1. Mn₃VSe₈ [P3̄m1]: HSE (remark: doubtful: it includes the strain energy of another functional's geometry) E_mix (ref. MnSe₂ and VSe₂, both P3̄m1) 0.724 meV/atom